Computed values

amorphous InGaZnO4, O atom (bonded to 2 In and 2 Zn; 2.74 Å from the defect) at an O vacancy holding two H (charge 0; as two H on metals; the missing O was bonded to 3 In and 1 Ga; nearest metals Ga at 1.7 Å, In at 2.1 Å, In at 2.3 Å, In at 2.6 Å and Zn at 3.4 Å) by LAK on r²SCAN geometries (remark: such values missed their lab check; a learned potential made the glass) → electric quadrupole coupling constant C_Q of the O-17 nucleus 3.35 MHz